DFT results

We ran HSE06 on r2SCAN geometries on an O atom (bonded to 2 In, 1 Ga and 1 Zn; 3.67 Å from the defect) at interstitial H (charge +1; as a hydroxyl; nearest metals Ga at 2.4 Å, Ga at 2.6 Å, In at 2.7 Å, Ga at 2.8 Å and Ga at 3.0 Å) in amorphous In-Ga-Zn-O (In:Ga:Zn = 2:3:1) (remark: such values missed their lab check; a learned potential made the glass) and found that its ¹⁷O quadrupolar coupling constant C_Q is -2.30 MHz.
When an O atom (bonded to 3 Ga; to 4 Ga without the defect; 2.93 Å from the defect) at an O vacancy with one H 2.1 Å away (charge -1; as H on metal; the missing O was bonded to 3 Ga; the metals nearest to the vacant site are Ga at 1.5 Å, Ga at 1.7 Å, Ga at 2.5 Å, Ga at 3.5 Å and Zn at 3.5 Å) in amorphous Ga-Zn oxide (Ga:Zn = 5:1) is calculated with HSE06 on r2SCAN geometries (remark: such values missed their lab check; a learned potential made the glass; metals trap two of the electrons), the ¹⁷O quadrupolar coupling constant C_Q is 4.07 MHz.
When an O atom (bonded to 1 In and 2 Ga at 1.81 to 2.20 Å) in non-crystalline In-Ga oxide of metal composition In:Ga = 1:5 (pristine, quenched model 6) is calculated with r2SCAN with semicore states (remark: such values missed their lab check; a learned potential made the glass), the ¹⁷O quadrupolar coupling constant C_Q is 5.37 MHz.
When an O atom (bonded to 3 Ga; 3.48 Å from the defect) at an O vacancy holding one H (charge +1; as H on metal; the missing O was bonded to 2 Ga and 1 Zn; nearest metals Ga at 1.6 Å, Zn at 2.4 Å, Ga at 2.4 Å, Ga at 3.1 Å and Ga at 3.1 Å) in non-crystalline Ga-Zn oxide of metal composition Ga:Zn = 2:1 is calculated with DFT-r2SCAN (remark: such values missed their lab check; a learned potential made the glass), the ¹⁷O quadrupolar coupling constant C_Q is 5.62 MHz and the electric field gradient asymmetry parameter is 0.40.
We ran DFT-r2SCAN on an O atom (of a hydroxyl; neighbours Zn at 2.01 Å (which has 3 O), Ga at 2.03 Å (4 O), Zn at 2.07 Å (4 O); H at 1.015 Å; 1.01 Å from the defect) at interstitial H (charge -1; as a hydroxyl; nearest metals Zn at 2.4 Å, Zn at 2.5 Å, Ga at 2.6 Å, Zn at 2.7 Å and Ga at 2.9 Å) in non-crystalline Ga-Zn oxide of metal composition Ga:Zn = 1:1 (remark: such values missed their lab check; a learned potential made the glass; metals trap two of the electrons) and found that its ¹⁷O quadrupolar coupling constant C_Q is -3.71 MHz and its electric field gradient asymmetry parameter is 0.34.
We ran LAK on r2SCAN geometries on an O atom (bonded to 4 In at 2.16 to 2.39 Å) in non-crystalline In-Zn oxide of metal composition In:Zn = 5:1 (pristine, quenched model 4) (remark: such values missed their lab check; a learned potential made the glass) and found that its ¹⁷O quadrupolar coupling constant C_Q is 2.42 MHz.